Calculated properties

Zn4Si4Bi6SbP (P1)
functional: DFT (LDA)
remark: doubtful: it includes the strain energy of another functional's geometry
Zn2Si2Bi3Sb–Zn2Si2Bi3P mixing energy (C2 endmembers as reference): 8.038 meV atom⁻¹